First-principles data

* thermally activated (plasma-free) ALD of NbSi2 on NbSi2(10-12) with Si termination, half-cycles in the order NbCl5, Si3H8, doses: 10 Pa for 2 s then 100 Pa for 10 s, with 5 s purges: a mean-field microkinetic model on rev-vdW-DF2 (worse than guessing on published processes) (remark: this model missed its lab check; some by-products' volatility is assumed; whether it grows is reversed if a metal atom can join or leave the film with one halogen; saturation is unsure, as dense layers rebuild the surface; no growth of NbSi2; that may be false, as this functional puts deposition too far uphill; the outcome rests on a by-product's vapour pressure, which is very unsure) net Nb growth per cycle (100 °C) 0.00 atoms/nm², net Si growth per cycle (100 °C) 0.00 atoms/nm²